Simulation summary

* HfW2 (P63/mmc): r²SCAN+SOC DOS within ~0.4 eV of E_F 0.498 states/eV per atom
* C4H7BrINTe2 (Cc), at 6 GPa: r2SCAN meta-GGA theoretical lowest direct band-gap energy E_dir 1.646 eV